| Compound | Functional | Remark | Result |
|---|---|---|---|
| molecular N$_2$ interstitial defect in amorphous InZnO (In/Zn = 1/2) | DD-PBE0 | a learned potential made the glass; not checked against measurements; a lower hop is often missed; one hop doesn't show how mobile it is | standard deviation over sites beside voids of the lowest single-hop barrier (charge 0, N2 moves to another place) 0.74 eV |
| molecular N$_2$ interstitial defect in amorphous InGaO (In/Ga = 2/1) | DD-PBE0 | a learned potential made the glass; not checked against measurements; a lower hop is often missed; one hop doesn't show how mobile it is | standard deviation over sites beside voids of the lowest single-hop barrier (charge 0, N2 moves to another place) 0.63 eV |
| molecular O$_2$ interstitial defect in amorphous GaZnO (Ga/Zn = 5/1) | r2SCAN | a learned potential made the glass; not checked against measurements; it may sooner change its charge at most sites; a lower hop is often missed; one hop doesn't show how mobile it is | standard deviation over sites beside voids of the lowest single-hop barrier (charge 0, O2 moves to another place) 0.86 eV |
| molecular O$_2$ interstitial defect in amorphous GaZnO (Ga/Zn = 1/2) | DD-PBE0 | a learned potential made the glass; not checked against measurements; it may sooner change its charge at most sites; a lower hop is often missed; one hop doesn't show how mobile it is; the sites that gave a value needn't be typical | standard deviation over sites beside voids of the lowest single-hop barrier (charge 0, O2 moves to another place) 0.73 eV |
| molecular N$_2$ at an interstitial site in a-InGaZnO$_4$ with a reduced density of 5.24 g/cm³ | DD-PBE0 | a learned potential made the glass; not checked against measurements; a lower hop is often missed; one hop doesn't show how mobile it is; the sites that gave a value needn't be typical | standard deviation over sites beside voids of the lowest single-hop barrier (charge 0, N2 moves to another place) 1.41 eV |